TiW7 (P4/mmm), substitutional vanadium impurity at the titanium site, 1 in 4 by HSE -> substitution energy -0.1 eV
ScZr2Zn3 (P4/mmm) by GGA-PBEsol -> B_0 105 GPa
RbCrSe2 (R-3m) by GGA-PBEsol -> frequency of the lowest Γ-point optical mode (negative values denote imaginary frequencies) 75.53 1/cm
Ca3Pd9B2Sn (P-3m1) by GGA-PBEsol -> electronic density of states near the Fermi level (within about 0.4 eV) 0.324 states/eV per atom
ZrNb5Mo10 (I-42m), close pair by HSE -> electronic density of states near the Fermi level (within about 0.4 eV) 0.530 states/eV per atom
CsSn2Br5 (Fmmm), neutral tin vacancy (V_Sn), 32-atom cell, from the pure elements by r2SCAN+D3(BJ)-ATM (remark: doubtful: it includes the strain energy of another functional's geometry) -> formation energy E_f 2.1 eV
Ag2In3Sn2 (C2/m) by GGA-PBEsol -> V/N 23 Å³ per atom
Ga3AlPSb3, thin film exposing the (11-20) face, about 8 Å thick (on the ordered crystal's own axes), with Bi for the outermost Sb by HSE -> calculated band gap E_g 1.3 eV
Pd5InGe (P4/mmm), substitutional copper impurity at the palladium site (Cu_Pd) (12-fold site), 1 in 20 by GGA-PBEsol -> substitution energy 0.3 eV
ordered Hf0.75Zr0.25C (P4/mmm), neutral hydrogen interstitial (H_i), 32-atom cell by r²SCAN -> maximum host-atom displacement Δr_max 0.088 angstrom
Rb2TiCl4Br2(101) surface (I4/mmm), 11.7 Å film by HSE -> ionization energy 7.2 eV
Mg3Zr4 (P63/m) by GGA-PBEsol -> frequency of the lowest Γ-point optical mode (negative values denote imaginary frequencies) 70.59 1/cm
Ga3S4 (I41/amd), substitutional zinc impurity at the gallium site (Zn_Ga) (4-fold site), 1 in 12 by GGA-PBEsol -> electronic density of states near the Fermi level (within about 0.4 eV) 0.221 states/eV per atom
LaPdAuAg(11-20) surface (R3m), 9.2 Å film by HSE (remark: doubtful: it includes the strain energy of another functional's geometry) -> surface energy per unit area 0.9 J/m²
Nb2Cu, (001) film, about 9 Å thick, with V for the outermost Nb by HSE (remark: doubtful) -> work function φ 3.3 eV
magnesium orthogermanate (Imma), substitutional niobium impurity at the germanium site (Nb_Ge), 1 in 4 by r²SCAN (remark: doubtful: differences from other cells or methods may come from unequal k-meshes, smearings or other settings) -> highest spin moment of any atom 0.518 Bohr magnetons